Computed values

compound  case  method  remark  result
bare Ni(111)  surface Ni atom (bonded to 9 Ni, and to C of the adsorbate; 0.1 Å above the adsorbate-free surface's top heavy atom; one of 6 alike) beside reacted Mo(CO)6 (split into C5MoO5 (on Ni) and CO (on Ni)), coverage 1.20 per nm²  PBEsol ΔSCF on r2SCAN+rVV10 geometries  its lab check passed, but had no case like this; other products may be lower; about the mean of a spin-split line  XPS chemical shift of Ni 2p3/2 from the substrate component 0.07 eV
NiSi(010) (clean surface, Pnma indexing, b = shortest axis)  surface Ni atom (bonded to 6 Si, and to Hf of the adsorbate; 1.3 Å below the adsorbate-free surface's top heavy atom; one of 2 alike) beside reacted HfI4 (split into HfI2 (on Ni and Si), I (on Ni) and I (on Si)), adsorption density 0.89 nm⁻²  r2SCAN ΔSCF on r2SCAN+rVV10 geometries  its lab check passed, but had no case like this; the thin slab distorts; the surface is metastable, as it has a lower form; other products may be lower  XPS chemical shift of Ni 2p3/2 from the substrate component -0.56 eV; Ni 2p3/2 core-level shift excluding final-state screening, relative to the same line of the substrate -0.46 eV; final-state term of ΔEB(Ni 2p3/2) relative to the substrate peak -0.10 eV